Computed values

r2SCAN+U+rVV10 gives the (010) surface of CrTiNbO6 (Pc) a surface energy of 1.49 J/m2.

r2SCAN+U gives Ho8Cr7O28(SO4) (I222) a shear modulus of 52 GPa and a Young's modulus of 138 GPa.

HSE06, as a correction to r2SCAN+rVV10 predicts that a (0 0 1)-oriented LaCrO4 surface (P21/c) has an ionisation energy by HSE06 of 6.39 eV and an electron affinity by HSE06 at the most stable face of 4.09 eV.

r2SCAN+rVV10 predicts that Sc3Cu4Si4 (Immm) has a volume of 14.8 Å³/atom.

DFT (r2SCAN) predicts that CaCu6O8 (Fm-3m) has a bulk modulus of 141 GPa.

DFT (r2SCAN) gives C15 HoRh2 a bulk modulus of 172 GPa.

DFT (r2SCAN) predicts that a (1 0 1)-oriented ordered Cd0.125Zn0.875InAlO4 surface (Fmm2) has a surface energy of 1.16 J/m2.

DFT (r2SCAN) gives a (2 1 0)-oriented orthorhombic MnNiSi surface a work function of 4.86 eV.

DFT (r2SCAN) predicts that a (0 0 1)-oriented Ti2MoGe6 surface (C222) has a surface energy of 1.57 J/m2.

DFT (r2SCAN) predicts that Ca4Zr3V8MoO32 (I-42m) (no spin) has a density of 4.03 g/cm³ and a cohesive energy of 6.24 eV/atom.

hybrid DFT (HSE06) predicts that alpha-ZnP2O6 (C2/c) has a net magnetic moment of 0.00 μB/atom.

DFT (r2SCAN) predicts that a (1 0 5)-oriented Fe2Co3 surface (I4/mmm) (remark: on (105), nearest to Co and Fe) has an energy of H2O's fragments side by side in r2SCAN of -1.64 eV.